Compound	Space group	Method	Remark	Result	measured
Pd7B3	#186	r²SCAN	-	bulk modulus K 189 GPa	-
tellurium(IV) fluoride	#19	r²SCAN+rVV10	-	ΔEf -2.27 eV per atom	formation enthalpy -1032.2 kJ/mol (298 K)
niobium monoarsenide(107) surface	#109	r²SCAN	-	E_surf 2.04 J m⁻²	-
Fe7Si	#200	r²SCAN	-	V/N 11.8 Å3/atom	-
Sr8CaAu6O12	P-421c	r²SCAN	-	calculated density 6.94 g/cc; crystal binding energy relative to isolated atoms 4.69 eV per atom	-
Ta2VNi6Ga3	#194	r²SCAN	-	magnetic moment per atom 0.00 Bohr magnetons per atom	-
NaFe4N4	#164	r²SCAN	-	maximum local moment m_max 3.18 μ_B; magnetic polarization J 0.00 T; absolute value of the spin polarization at EF 0.00 %; magnetic energy difference ΔE = E_other − EFM (lowest-energy other order) -510 meV per magnetic atom	-
HfNb3S2	#99	MS2	-	shear modulus μ 51 GPa; Young's modulus E 125 GPa	-
Ni4SbAs3	#164	PBEsol	-	ΔEf -0.30 eV per atom	-
La2YCuO5	#157	r²SCAN	-	ΔEf -3.19 eV per atom	-
Ge3Se7	#2	r²SCAN+rVV10	-	calculated density 4.40 g/cc; energy above the convex hull of competing phases 36 meV atom⁻¹; crystal binding energy relative to isolated atoms 3.34 eV per atom	Ge3Se7 (amorphous, glass): density 4.277 g/cm³ (ultrasonic)
Al3VO6	R3	r²SCAN+U	-	bulk modulus K 246 GPa	-
triuranium silicide	#12	r²SCAN	the magnetic order is undecided	maximum local moment m_max 1.06 μ_B; magnetic polarization J 0.00 T; absolute value of the spin polarization at EF 0.00 %; magnetic energy difference ΔE = E_other − EFM (lowest-energy other order) -1 meV per magnetic atom	-
Zn4SbSe2I	#121	r²SCANh	-	calculated energy band gap 1.71 eV	-
BaLa5Ga3	#62	r²SCAN	the magnetic order is undecided	magnetic moment per atom 0.22 Bohr magnetons per atom	-
Cu5ScO4	#7	r²SCAN	-	calculated density 6.16 g/cc; energy above the convex hull of competing phases 66 meV atom⁻¹; electronic density of states at the Fermi level N(EF) 0.15 per eV per atom	-
Cu5MnO4	#71	r²SCAN+U	-	V/N 16.3 Å3/atom	-
BaHfAg4	Pmma	r²SCAN	-	calculated density 8.41 g/cc; energy above the convex hull of competing phases 26 meV atom⁻¹; crystal binding energy relative to isolated atoms 3.48 eV per atom; electronic density of states at the Fermi level N(EF) 0.40 per eV per atom	-
Ag2ScSbO5	#15	r²SCAN+rVV10	-	magnetic moment per atom 0.00 Bohr magnetons per atom	-
vanadium(IV) telluride	#164	r²SCAN with spin-orbit coupling in second variation	-	r2SCAN orbital moment on the atom with the largest magnetic moment -0.023 μ_B	-
SrMo2O6	#148	r²SCAN	-	magnetic moment per atom 0.00 Bohr magnetons per atom	-
Sc2TiAl	P63/mcm	r²SCAN	-	calculated energy band gap 0.00 eV	-
GaHfF7	#2	r²SCAN+rVV10	-	V/N 11.8 Å3/atom	-
MoNiIrSi2	#2	r²SCAN	-	V/N 13.3 Å3/atom	-